formula & space group & case & theory & remark & result \\
\hline
hafnon (hafnium(IV) silicate) & - & hydrogen in an interstitial position adjacent to a lanthanum-for-hafnium substitution (Hᵢ–La_Hf), charge -1, spin 1/2, about C1 symmetry, nucleus: Si with 4 O at 1.62 to 1.64 Å, 1.87 Å from the atom with the most spin & DD-PBE0 on HSE06 geometries & this charge is never the stable one & net spin on the atom (in its Voronoi cell) 0.000 electrons \\
beta-gallia & C2/m & hydrogen in an interstitial position adjacent to an iron-for-gallium substitution (Hᵢ–Fe_Ga), charge 0, spin 2, on the Ga site with 6 O at a mean 2.00 Å, about C1 symmetry, nucleus: Fe with 6 O at 1.99 to 2.30 Å, part of the defect and with the most spin & DD-PBE0 on HSE06 geometries & - & net spin on the atom (in its Voronoi cell) 3.710 electrons \\
diamond-cubic Ge & Fd-3m & interstitial Fe, at the measured lattice, charge +1, spin 3/2, about C3v symmetry, nucleus: Ge with 4 Ge at 2.44 to 2.49 Å and 1 Fe at 2.92 Å, 2.92 Å from the atom with the most spin, mean of 3 alike & DD-PBE0 on HSE06 geometries & - & net spin on the atom (in its Voronoi cell) -0.014 electrons \\
c-elemental silicon & - & hydrogen in an interstitial position adjacent to substitutional silver (Hᵢ–Ag_Si), charge 0, spin 1, about C3v symmetry, nucleus: Ag with 1 H at 1.96 Å and 3 Si at 2.43 to 2.44 Å, part of the defect, 2.43 Å from the atom with the most spin & DD-PBE0 on HSE06 geometries & not fully relaxed & net spin on the atom (in its Voronoi cell) 0.248 electrons \\
corundum (aluminium oxide) & - & nickel in an interstitial position (Niᵢ), charge +2, spin 1, about S6 symmetry, nucleus: Al with 6 O at 1.81 to 2.08 Å, 2.83 Å from the atom with the most spin, mean of 6 alike & DD-PBE0 on HSE06 geometries & - & net spin on the atom (in its Voronoi cell) -0.001 electrons \\
A-lanthanum(III) oxide & - & titanium-for-lanthanum substitution (TiLa), charge 0, spin 1/2, about Cs symmetry, nucleus: Ti with 4 O at 1.91 to 2.03 Å, part of the defect and with the most spin & HSE06 hybrid DFT & - & net spin on the atom (in its Voronoi cell) 0.905 electrons; net s spin on the atom (in its PAW sphere) 0.006 electrons; net p spin on the atom (in its PAW sphere) 0.005 electrons; net d spin on the atom (in its PAW sphere) 0.859 electrons \\
4H-carborundum & - & osmium-for-silicon substitution (OsSi), 4H polytype, charge +1, spin 1/2, on the quasi-cubic site of Si, about Cs symmetry, nucleus: C with 3 Si at 1.90 Å and 1 Os at 1.97 Å, 1.97 Å from the atom with the most spin & r2SCAN on HSE06 geometries & - & net spin on the atom (in its Voronoi cell) 0.031 electrons \\
β-trisilicon tetranitride & - & technetium-for-silicon substitution (TcSi), charge +1, spin 1, about Cs symmetry, nucleus: Si with 4 N at 1.71 to 1.75 Å, 3.13 Å from the atom with the most spin & PBEsol on HSE06 geometries & - & net spin on the atom (in its Voronoi cell) 0.009 electrons \\
bixbyite yttrium(III) oxide & - & germanium-for-yttrium substitution (GeY), charge 0, spin 1/2, on the Y site with 6 O at a mean 2.28 Å, about C3 symmetry, nucleus: Y with 6 O at 2.26 to 2.31 Å, 5.17 Å from the atom with the most spin, mean of 3 alike & HSE06 hybrid DFT & this charge is never the stable one & net spin on the atom (in its Voronoi cell) 0.000 electrons \\
monoclinic hafnium dioxide & P2₁/c & fluorine in an interstitial position adjacent to a niobium-for-hafnium substitution (Fᵢ–Nb_Hf), charge +1, spin 1/2, about C1 symmetry, nucleus: Hf with 7 O at 2.06 to 2.27 Å and 1 F at 2.23 Å, 2.2 Å from the atom with the most spin & DD-PBE0 on HSE06 geometries & - & net spin on the atom (in its Voronoi cell) -0.002 electrons \\
HfZrO4 & Pc & C on O's site next to Sc on Hf's site, polar orthorhombic phase, Hf and Zr in alternate (001) planes, charge +2, spin 1/2, on the O site with 1 Hf and 2 Zr at a mean 2.11 Å, about C1 symmetry, nucleus: Zr with 7 O at 2.09 to 2.26 Å, 3.21 Å from the atom with the most spin & DD-PBE0 on HSE06 geometries & - & net spin on the atom (in its Voronoi cell) 0.010 electrons \\
zinc-blende GaP & F-43m & Pt on Ga's site, charge +1, spin 1, about Cs symmetry, nucleus: Ga with 4 P at 2.35 to 2.38 Å, 3.86 Å from the atom with the most spin, mean of 2 alike & PBEsol on HSE06 geometries & the ground state is unsure & net spin on the atom (in its Voronoi cell) 0.028 electrons \\
monoclinic zirconium oxide & P2₁/c & tantalum-for-zirconium substitution adjacent to a lanthanum-for-zirconium substitution (TaZr–LaZr), charge +1, spin 1/2, about C1 symmetry, nucleus: La with 7 O at 2.24 to 2.46 Å, part of the defect, 4.42 Å from the atom with the most spin & r2SCAN on HSE06 geometries & a lower, rearranged state exists & net spin on the atom (in its Voronoi cell) 0.019 electrons \\
zinc blende gallium monoarsenide & - & silicon-for-arsenic substitution adjacent to a gallium antisite on the arsenic site (SiAs–GaAs), charge +1, spin 1, about Cs symmetry, nucleus: Si with 4 Ga at 2.36 to 2.45 Å, part of the defect, 4.05 Å from the atom with the most spin & DD-PBE0 on HSE06 geometries & the ground state is unsure & net spin on the atom (in its Voronoi cell) 0.005 electrons \\
MgO (magnesium monoxide) & Fm3̄m & zirconium-for-magnesium substitution (ZrMg), charge +1, spin 1/2, about D4h symmetry, nucleus: Zr with 6 O at 2.10 to 2.18 Å, part of the defect and with the most spin & HSE06 hybrid DFT & - & net spin on the atom (in its Voronoi cell) 0.687 electrons; net s spin on the atom (in its PAW sphere) 0.056 electrons; net p spin on the atom (in its PAW sphere) -0.003 electrons; net d spin on the atom (in its PAW sphere) 0.535 electrons; net f spin on the atom (in its PAW sphere) 0.001 electrons \\
zircon-type ZrSiO₄ & - & phosphorus-for-silicon substitution adjacent to a nitrogen-for-oxygen substitution (PSi–NO), charge -1, spin 1/2, about C1 symmetry, nucleus: Si with 4 O at 1.61 to 1.63 Å, 3.68 Å from the atom with the most spin & DD-PBE0 on HSE06 geometries & this charge is never the stable one & net spin on the atom (in its Voronoi cell) 0.005 electrons \\